Simulation summary

| crystal | case | method | remark | out-of-plane IR intensity per cell [km/mol] |
|---|---|---|---|---|
| OH-terminated α-cristobalite SiO2(101) with 4.9 single Si-OH groups per nm² | band of the skeletal bend at Mo bonded to five C and O (mixed with the skeletal bend at C bonded to Mo and O; 2 modes per cell) at the reacting site after the step Mo(CO)6 → Mo(CO)5* + CO, computational cell 1.6 nm² in area | rev-vdW-DF2 | not checked against measurements; the product may have lower forms | 13 |
| amorphous InGaZnO4 with 6.9 OH/nm² | band of the bend of OH bonded to Ga and In (one mode per cell) at the reacting site after the step O-H* + O-HfCl3* → (O)2HfCl2* + HCl (earlier: HfCl4 binds at O-H and loses Cl as HCl), computational cell 1.2 nm² in area | rev-vdW-DF2 | not checked against measurements; one small patch, and a learned potential made the glass; the product may have lower forms | 27 |
| NH2/NH-terminated β-Si3N4(0001) (6.0 NH2 nm⁻², 6.0 NH nm⁻²) | band of the rock of NH2 bonded to Si (mixed with the bend of CH bonded to two C and Ru; 2 modes per cell) at the reacting site after the step N-H* + Ru(EtCp)(dmpd) → N-Ru(EtCp)* + Hdmpd (dmpd = 2,4-dimethylpentadienyl), computational cell 1.5 nm² in area | r2SCAN+rVV10 | not checked against measurements; the product may have lower forms | 41 |
| bare Ru(0001) | band of the skeletal bend at CH bonded to two C and Ru (mixed with the bend of CH bonded to two C and Ru; the highest in wavenumber of 4 such; 2 modes per cell) at the reacting site after the step RuCp2 → C10H9Ru* + H* (RuCp2 dissociates at a C-H bond of a ring), 1.0 nm² cell | r2SCAN+rVV10 | not checked against measurements; the product may have lower forms | 0.1 |
| clean Mo(110) surface | band of the rock of CH3 bonded to Al (mixed with the rock of CH3 bonded to Al and Mo; the higher in wavenumber of 2 such; one mode per cell) at the reacting site after the step AlHMe2 → AlMe2* + H*, computational cell 1.1 nm² in area | rev-vdW-DF2 | not checked against measurements; the product may have lower forms | 12 |